{"formula": "BiSbTe3", "sg": "P2/m, #10", "case": "beryllium substitutional on bismuth (Be_Bi), ordered alloy", "xc": "r2SCAN+rVV10 with HSE06 band edges + a hydrogenic model with r2SCAN's band mass", "remark": "an unsure finite-size correction; spin-orbit coupling matters here, and is left out; this method missed its lab check", "E(0/-) - E_VBM [eV]": 0.00, "E_CBM - E(0/-) [eV]": 0.60}
{"formula": "rutile SnO2", "sg": "P42/mnm", "case": "Cd on Sn's site, in its lowest form at each charge", "xc": "r2SCAN", "remark": "not checked against measurements", "E(0/-) - E_VBM [eV]": 0.39, "pressure coefficient of the energy separation from the VBM up to the (0/-1) level [meV/GPa]": 19, "d(E_C − E_T)/dp, 0/-1 level [meV/GPa]": 35}
{"formula": "quartz (SiO2)", "sg": "P3221, #154", "case": "pair made of a zirconium substitutional on silicon and a native oxygen interstitial (Zr_Si–O_i), net spin moment: 0 μB for charge 0, 1 μB for charge -1", "xc": "DD-r2SCAN", "E(0/-) - E_VBM [eV]": 5.29, "E_CBM - E(0/-) [eV]": 5.29}
{"formula": "monoclinic ZrO2", "sg": "P21/c", "case": "Cd on Zr's site, net spin 0 μB at charge 0 and 1 μB at charge -1", "xc": "DD-r2SCAN", "remark": "one charge is never the lowest (negative U)", "E(0/-) - E_VBM [eV]": 1.84, "E_CBM - E(0/-) [eV]": 4.17}
{"formula": "wurtzite AlN", "sg": "P63mc", "case": "S on N's site next to Zr on Al's site, in its lowest form at each charge", "xc": "HSE06", "remark": "not checked against measurements", "E(0/-) - E_VBM [eV]": 5.54, "pressure coefficient of the energy separation from the VBM up to the (0/-1) level [meV/GPa]": 5, "d(E_C − E_T)/dp, 0/-1 level [meV/GPa]": 39}
{"formula": "4H-SiC", "case": "pair made of a phosphorus substitutional on silicon and a missing carbon atom (P_Si–v_C), quasi-cubic (k) C and Si sites, total magnetic moment 0 μ_B for q = +1 and 1 μ_B for q = 0, metastable configuration for q = +1", "xc": "r2SCAN", "remark": "this method missed its lab check", "E(+/0) - E_VBM [eV]": 1.64, "E_CBM - E(+/0) [eV]": 0.97}
{"formula": "MgZnSe2", "sg": "P-4m2", "case": "Te on Se's site, an ordered alloy", "xc": "r2SCAN+rVV10 with HSE06 band edges + a polaron self-interaction correction", "remark": "not converged with the cell's size; may be too deep; the host's gap may be too narrow", "E(+/0) - E_VBM [eV]": 0.19, "E_CBM - E(+/0) [eV]": 2.75}
{"formula": "zinc-blende ZnS", "case": "lead substitutional on zinc (Pb_Zn)", "xc": "r2SCAN with HSE06 band edges", "remark": "spin-orbit coupling matters here, and is left out; the host's gap may be too narrow", "E(2+/+) - E_VBM [eV]": 0.55, "E_CBM - E(2+/+) [eV]": 2.82, "E(+/0) - E_VBM [eV]": 1.18, "E_CBM - E(+/0) [eV]": 2.19}
{"formula": "Al2SbAs", "sg": "P-4m2, #115", "case": "oxygen substitutional on arsenic (O_As), ordered alloy", "xc": "G0W0 from r2SCAN + r2SCAN+rVV10 relaxation energies", "remark": "spin-orbit coupling matters here, and is left out; not converged with the cell's size; not checked against measurements", "E(+/-) - E_VBM [eV]": 0.84}
{"formula": "α-Al2O3", "sg": "R-3c, #167", "case": "pair made of a gallium substitutional on aluminum and a lanthanum substitutional on aluminum (Ga_Al–La_Al), ground-state structure at each charge state q", "xc": "HSE06", "remark": "its two charges lie on unlike sites or axes; not checked against measurements", "E(0/2-) - E_VBM [eV]": 7.34, "pressure coefficient of the energy separation from the VBM up to the (0/-2) level [meV/GPa]": 35, "d(E_C − E_T)/dp, 0/-2 level [meV/GPa]": 16}
{"formula": "beta-Ga2O3", "sg": "C2/m, #12", "case": "pair made of a calcium substitutional on gallium and a native gallium interstitial (Ca_Ga–Ga_i), ground-state structure at each charge state q", "xc": "HSE06", "remark": "not checked against measurements", "E(2+/0) - E_VBM [eV]": 3.97, "pressure coefficient of the energy separation from the VBM up to the (+2/0) level [meV/GPa]": 41, "d(E_C − E_T)/dp, +2/0 level [meV/GPa]": 5}
{"formula": "rhombohedral AlLaO3", "case": "vanadium substitutional on aluminum, net spin moment: 1 μB for charge +1, 2 μB for charge 0", "xc": "r2SCAN", "remark": "this method missed its lab check", "E(+/0) - E_VBM [eV]": 2.27, "E_CBM - E(+/0) [eV]": 2.12}
{"formula": "zinc-blende ZnSe", "sg": "F-43m, #216", "case": "zinc divacancy (v_Zn–v_Zn), ground-state structure at each charge state q", "xc": "DD-r2SCAN", "remark": "the pair may not be bound; not checked against measurements", "E(3-/4-) - E_VBM [eV]": 2.42, "pressure coefficient of the energy separation from the VBM up to the (-3/-4) level [meV/GPa]": 21, "d(E_C − E_T)/dp, -3/-4 level [meV/GPa]": 49}
{"formula": "additional iron atom in the amorphous Al2O3 matrix", "case": "averaged over the lowest-energy site in each cell", "xc": "PBEsol on r2SCAN geometries", "remark": "not checked against measurements; a learned potential made the glass", "E(3+/2+) - E_VBM [eV]": 0.51, "E(2+/+) - E_VBM [eV]": 2.40, "E(+/0) - E_VBM [eV]": 3.13, "E(0/-) - E_VBM [eV]": 3.37}
{"formula": "cubic GaAs", "case": "pair made of a tellurium substitutional on arsenic and a missing arsenic atom (Te_As–v_As), net spin moment: 1 μB for charge +1, 0 μB for charge 0", "xc": "HISS", "remark": "one charge is never the lowest (negative U); this method missed its lab check", "E(+/0) - E_VBM [eV]": 0.64, "E_CBM - E(+/0) [eV]": 1.07}
{"formula": "Ge4Se3S", "sg": "P-1, #2", "case": "cobalt substitutional on germanium (Co_Ge), at the 2i position of the ordered alloy, a site surrounded by 1 S and 2 Se atoms at 2.53 Å on average", "xc": "r2SCAN+rVV10 with HSE06 band edges", "remark": "less sure for a partly filled d or f shell; this method missed its lab check", "E(0/-) - E_VBM [eV]": 0.64, "E_CBM - E(0/-) [eV]": 0.82}
{"formula": "galena (PbS)", "sg": "Fm-3m, #225", "case": "interstitial arsenic atom (As_i)", "xc": "DD-RSH-CAM", "remark": "a lower state may be missing; the guest may have taken a host atom's site; spin-orbit coupling matters here, and is left out; a charge may not be stable; this method missed its lab check", "E(3+/+) - E_VBM [eV]": 0.23, "E_CBM - E(3+/+) [eV]": 0.36}
{"formula": "ferroelectric orthorhombic HfO2", "case": "silicon substitutional on hafnium (Si_Hf), net spin moment: 1 μB for charge +1, 0 μB for charge 0", "xc": "HISS", "remark": "this method missed its lab check", "E(+/0) - E_VBM [eV]": 1.49, "E_CBM - E(+/0) [eV]": 5.48}
{"formula": "diamond cubic Si", "case": "pair made of selenium at a substitutional site and an interstitial nickel atom (Se_Si–Ni_i), ground-state structure at each charge state q", "xc": "HSE06", "E(2+/+) - E_VBM [eV]": 0.46, "pressure coefficient of the energy separation from the VBM up to the (+2/+1) level [meV/GPa]": -5, "d(E_C − E_T)/dp, +2/+1 level [meV/GPa]": -13}
{"formula": "2H-MoTe2", "sg": "P63/mmc", "case": "Ca on Mo's site", "xc": "r2SCAN+rVV10 with HSE06 band edges", "E(0/-) - E_VBM [eV]": 0.18, "E_CBM - E(0/-) [eV]": 1.00, "E(-/2-) - E_VBM [eV]": 0.86, "E_CBM - E(-/2-) [eV]": 0.33}
{"formula": "Ge-I", "case": "pair made of nitrogen at a substitutional site and an interstitial oxygen atom (N_Ge–O_i), net spin moment: 0 μB for charge +1, 1 μB for charge 0", "xc": "HISS", "remark": "this method missed its lab check", "E(+/0) - E_VBM [eV]": 0.24, "E_CBM - E(+/0) [eV]": 0.82}
{"formula": "anatase TiO2", "case": "nitrogen substitutional on oxygen (N_O), overall spin moment 1 μB when the defect charge is +4, 2 μB when it is +3, metastable arrangement when it is +4", "xc": "HSE06", "remark": "it has rearranged away from the named sites; one charge is never the lowest (negative U)", "E(4+/3+) - E_VBM [eV]": 2.36, "E_CBM - E(4+/3+) [eV]": 1.31}
{"formula": "zinc-blende AlP", "case": "interstitial palladium atom (Pd_i)", "xc": "DD-RSH-CAM", "remark": "a lower state may be missing; less sure for a partly filled d or f shell; a charge may not be stable; this method missed its lab check", "E(2+/+) - E_VBM [eV]": 0.10, "E_CBM - E(2+/+) [eV]": 2.39, "E(+/0) - E_VBM [eV]": 0.29, "E_CBM - E(+/0) [eV]": 2.20}
{"formula": "cubic GaSb", "case": "lead substitutional on gallium (Pb_Ga)", "xc": "r2SCAN+rVV10 with HSE06 band edges", "remark": "an unsure finite-size correction; spin-orbit coupling matters here, and is left out; this method missed its lab check", "E(+/0) - E_VBM [eV]": 0.81, "E_CBM - E(+/0) [eV]": 0.07}
{"formula": "argutite (GeO2)", "case": "osmium substitutional on germanium (Os_Ge), net spin moment: 2 μB for charge 0, 1 μB for charge -1", "xc": "HSE06", "E(0/-) - E_VBM [eV]": 3.73, "E_CBM - E(0/-) [eV]": 0.04}
{"formula": "CuAu-ordered GaAlAs2", "sg": "P-4m2", "case": "I on As's site, an ordered alloy", "xc": "G0W0 from r2SCAN + r2SCAN relaxation energies", "remark": "not converged with the cell's size; not checked against measurements", "E(2+/0) - E_VBM [eV]": 1.49}
{"formula": "wurtzite GaN", "sg": "P63mc, #186", "case": "pair made of an arsenic substitutional on nitrogen and a native nitrogen interstitial (As_N–N_i), overall spin moment 0 μB when the defect charge is +1, 1 μB when it is 0, metastable arrangement when it is +1", "xc": "r2SCAN", "remark": "the pair isn't bound at some charges; this method missed its lab check", "E(+/0) - E_VBM [eV]": 0.99, "E_CBM - E(+/0) [eV]": 1.37}
{"formula": "Zn7MgSe8", "sg": "F-43m, #216", "case": "aluminum substitutional on zinc (Al_Zn), ordered alloy, 24g site, 4 Se neighbours at a mean 2.46 Å", "xc": "DD-RSH-CAM + a hydrogenic model with r2SCAN's band mass", "remark": "this method missed its lab check", "E(+/0) - E_VBM [eV]": 3.18, "E_CBM - E(+/0) [eV]": 0.02}
{"formula": "diamond (C)", "case": "pair made of boron at a substitutional site and germanium at a substitutional site (B_C–Ge_C), ground-state structure at each charge state q", "xc": "r2SCAN", "remark": "the pair may not be bound", "E(0/-) - E_VBM [eV]": 1.15, "pressure coefficient of the energy separation from the VBM up to the (0/-1) level [meV/GPa]": 2, "d(E_C − E_T)/dp, 0/-1 level [meV/GPa]": 3}
{"formula": "Al4Sb3As", "sg": "P-43m, #215", "case": "rhodium substitutional on aluminum (Rh_Al), ordered alloy", "xc": "DD-RSH-CAM", "remark": "spin-orbit coupling matters here, and is left out; less sure for a partly filled d or f shell; a charge may not be stable", "E(-/2-) - E_VBM [eV]": 1.30, "E_CBM - E(-/2-) [eV]": 0.17}
{"formula": "additional nickel atom in the amorphous Nb2O5 matrix", "case": "averaged over the lowest-energy site in each cell", "xc": "HSE06 on r2SCAN geometries", "remark": "not checked against measurements; a learned potential made the glass; charge or spin leaves the guest in some cells; an electronic state is unsure", "E(+/0) - E_VBM [eV]": 3.97}
{"formula": "hexagonal La2O3", "case": "gold substitutional on lanthanum (Au_La)", "xc": "G0W0 from r2SCAN + r2SCAN relaxation energies", "remark": "spin-orbit coupling matters here, and is left out; less sure for a partly filled d or f shell; r2SCAN misplaces the host's 4f levels; the carriers may be the host's own; a charge may not be stable; the host's gap may be too narrow; not converged with the cell's size; not checked against measurements", "E(4+/3+) - E_VBM [eV]": 0.41, "E(3+/2+) - E_VBM [eV]": 0.35, "E(2+/0) - E_VBM [eV]": 0.97}